Calculated properties

Calculations on Cd5S4Br2 (space group P-4m2) with a calculation of effective masses (r²SCAN on HSE06+D3's structure, without spin-orbit coupling) yield an effective hole mass m_h* along the direction of smallest mass of 1.05 m_e, a highest hole effective mass in any crystal direction of 3.22 m_e, an energy separation between the highest and second-highest valence bands at the VBM k-point of 0.00 eV, a minimum CB to CB+1 separation ΔE_min around the CBM of 0.96 eV and a smallest separation ΔE_min to the next band for near-edge hole states of 0.00 eV. With a calculation of effective masses (r²SCAN on HSE06's structure, without spin-orbit coupling), we obtain for Tl₄CaO₃ (space group R-3m, No. 166) an effective hole mass m_h* along the direction of smallest mass of 0.50 m_e, a highest hole effective mass in any crystal direction of 1.58 m_e, an energy separation between the highest and second-highest valence bands at the VBM k-point of 0.62 eV, a minimum CB to CB+1 separation ΔE_min around the CBM of 0.85 eV, a smallest separation ΔE_min to the next band for near-edge hole states of 0.40 eV and a larger of the average electron and hole effective masses in r2SCAN of 0.65 m_e. With a calculation of effective masses (r²SCAN on HSE06's structure, without spin-orbit coupling), we obtain for CdSbAsO₆ (space group P312, No. 149) an effective hole mass m_h* along the direction of smallest mass of 2.65 m_e, a highest hole effective mass in any crystal direction of 7.83 m_e, an energy separation between the highest and second-highest valence bands at the VBM k-point of 0.19 eV, a minimum same-k energy spacing from the lowest conduction band to the next near the conduction band minimum in r²SCAN of 3.66 eV and a smallest separation ΔE_min to the next band for near-edge hole states of 0.01 eV. Calculations on CaSnGeO₅ (space group C2/c, No. 15) with a calculation of effective masses (r²SCAN on HSE06's structure, without spin-orbit coupling) yield an effective hole mass m_h* along the direction of smallest mass of 2.00 m_e, a highest hole effective mass in any crystal direction of 11.9 m_e, an energy separation between the highest and second-highest valence bands at the VBM k-point of 0.39 eV, a minimum CB to CB+1 separation ΔE_min around the CBM of 2.66 eV and a smallest separation ΔE_min to the next band for near-edge hole states of 0.16 eV.